Computed values

Formula  Symmetry  Case  Theory  Remark  Result
CsKCd2SPo2  Cm  +3.6% biaxial strain in the (001) plane, other dimensions held  rev-vdW-DF2  -  energy relative to the unstrained cell 11.30 meV/atom; mean in-plane stress, positive in tension 1.232 GPa
orthorhombic SrO2  Cmcm  +2.25% uniaxial strain along [001]  DFT-PBEsol  -  energy relative to the unstrained cell 3.775 meV/atom; uniaxial stress, positive in tension 3.055 GPa
wurtzite CdSe  P63mc  +2% uniaxial strain along [1-100], other dimensions held  DFT-PBEsol  -  energy relative to the unstrained cell 2.301 meV/atom; uniaxial stress, positive in tension 1.435 GPa
rhombohedral Bi2S2Se  R-3m  +1.6% uniaxial strain along [1-100], other dimensions held  PET-OMat-S+D3(BJ) (machine-learned potential)  -  energy relative to the unstrained cell 1.610 meV/atom; uniaxial stress, positive in tension 1.201 GPa
AlBNP  Pmm2  -2% biaxial strain in the (010) plane  hybrid DFT (HSE06)  doubtful  energy relative to the unstrained cell 7.275 meV/atom
orthorhombic Al4P3Sb  Amm2  +1% uniaxial strain along [100]  DFT-PBEsol  -  energy relative to the unstrained cell 0.739 meV/atom; uniaxial stress, positive in tension 1.063 GPa
MgZnPbSnS4  P2/m  +2.4% uniaxial strain along [010], other dimensions held  r2SCAN+rVV10  -  energy relative to the unstrained cell 3.769 meV/atom; uniaxial stress, positive in tension 2.334 GPa
A15 Nb3Sb  -  +2.4% biaxial strain in the (110) plane, other dimensions held  PET-MAD-S 1.6 (machine-learned potential)  -  energy relative to the unstrained cell 22.96 meV/atom; mean in-plane stress, positive in tension 7.930 GPa
tetragonal Cd2GeSe4  I-42m  +2.4% biaxial strain in the (001) plane, other dimensions held  MACE-MPA-0 (machine-learned potential)  -  energy relative to the unstrained cell 5.081 meV/atom; mean in-plane stress, positive in tension 1.074 GPa
tetragonal CuCaTeF  P4/nmm  +0.75% biaxial strain in the (001) plane  DFT-PBEsol  -  energy relative to the unstrained cell 0.539 meV/atom; mean in-plane stress, positive in tension 0.697 GPa
tetragonal MgO  P42/mnm  -1% uniaxial strain along [110]  DFT-PBEsol  -  energy relative to the unstrained cell 0.571 meV/atom; uniaxial stress, positive in tension -1.299 GPa
cubic InZnIrZr  F-43m  +2% uniaxial strain along [110]  hybrid DFT (HSE06)  -  energy relative to the unstrained cell 1.207 meV/atom; uniaxial stress, positive in tension 1.309 GPa
NiAs-type MgSe  P63/mmc  +0.75% biaxial strain in the (0001) plane  AM05  -  energy relative to the unstrained cell 1.016 meV/atom; mean in-plane stress, positive in tension 1.031 GPa
tetragonal WFr2OCl5  I4mm  +3% biaxial strain in the (001) plane  HSE12  -  energy relative to the unstrained cell 2.428 meV/atom; mean in-plane stress, positive in tension 0.326 GPa
cubic TiNH  F-43m  +4.5% shear strain between [001] and [110]  DFT-PBEsol  -  energy relative to the unstrained cell 0.206 meV/atom; shear stress 1.688 GPa
trigonal GaNbF6  P312  +0.8% biaxial strain in the (0001) plane  SevenNet-0 (machine-learned potential)  doubtful: it relaxed to a cell whose proportions differ from the given one's by over 8%  energy relative to the unstrained cell 0.014 meV/atom; mean in-plane stress, positive in tension 0.011 GPa
AlRhF6  R-3  +1.5% uniaxial strain along [1-100]  vdW-DF-C09  -  energy relative to the unstrained cell 0.553 meV/atom; uniaxial stress, positive in tension 1.221 GPa
LiSeSbS  Pm  +1.5% shear strain between [001] and [010]  DFT-PBEsol  -  energy relative to the unstrained cell 0.047 meV/atom; shear stress 0.062 GPa
orthorhombic SnCSi  Imm2  +1.2% biaxial strain in the (001) plane  CHGNet 0.3.0 (machine-learned potential)  -  energy relative to the unstrained cell 1.389 meV/atom; mean in-plane stress, positive in tension 1.127 GPa
orthorhombic Al4InP3As2  Imm2  -3.6% biaxial strain in the (001) plane  GFN1-xTB (tight binding)  -  energy relative to the unstrained cell 17.42 meV/atom; mean in-plane stress, positive in tension -3.657 GPa
α-Bi2SeO5  -  +1.6% biaxial strain in the (100) plane, other dimensions held  rVV10  -  energy relative to the unstrained cell 3.389 meV/atom; mean in-plane stress, positive in tension 1.971 GPa
tetragonal In2CoSc3  P4/mmm  +2.4% biaxial strain in the (110) plane, other dimensions held  PET-OMat-S (machine-learned potential)  -  energy relative to the unstrained cell 12.47 meV/atom; mean in-plane stress, positive in tension 3.858 GPa
r-BN  R3m  +2% uniaxial strain along [11-20]  GFN1-xTB (tight binding)  -  energy relative to the unstrained cell 8.581 meV/atom; uniaxial stress, positive in tension 14.70 GPa
monoclinic InSbSeTe2  C2/m  +3% uniaxial strain along [010]  BEEF-vdW  -  energy relative to the unstrained cell 3.828 meV/atom; uniaxial stress, positive in tension 1.227 GPa
trigonal Zr3S2Se4  P-3m1  -1% biaxial strain in the (0001) plane  GFN1-xTB (tight binding)  doubtful: it relaxed to a cell whose proportions differ from the given one's by over 8%  energy relative to the unstrained cell 1.460 meV/atom; mean in-plane stress, positive in tension -1.026 GPa
monoclinic Ag2PdNiO4  P2/m  +2% biaxial strain in the (001) plane  DFT-PBEsol  -  energy relative to the unstrained cell 5.342 meV/atom; mean in-plane stress, positive in tension 3.419 GPa
zircon VLuO4  -  +2.4% biaxial strain in the (001) plane  DFT-PBEsol  -  energy relative to the unstrained cell 11.19 meV/atom; mean in-plane stress, positive in tension 5.584 GPa
hexagonal IrNaTe2  P63/mmc  +1.5% biaxial strain in the (0001) plane, other dimensions held  DFT (LDA)  -  energy relative to the unstrained cell 5.423 meV/atom; mean in-plane stress, positive in tension 2.238 GPa
tetragonal InBN2  P-4m2  +3% uniaxial strain along [001]  SevenNet-l3i5+D3(BJ) (machine-learned potential)  -  energy relative to the unstrained cell 7.605 meV/atom; uniaxial stress, positive in tension 8.169 GPa
monoclinic In2S3  C2/m  +3% biaxial strain in the (001) plane  PET-OMat-S+D3(BJ) (machine-learned potential)  -  energy relative to the unstrained cell 12.26 meV/atom; mean in-plane stress, positive in tension 2.720 GPa
tetragonal Mg2Hg2Se3Te  P-4m2  -0.8% biaxial strain in the (100) plane  DFT (r2SCAN)  -  energy relative to the unstrained cell 0.826 meV/atom; mean in-plane stress, positive in tension -0.564 GPa
ilmenite-type MgGeO3  R-3  -3% biaxial strain in the (10-10) plane  rigid-ion Morse (force field)  -  energy relative to the unstrained cell 21.07 meV/atom; mean in-plane stress, positive in tension -11.85 GPa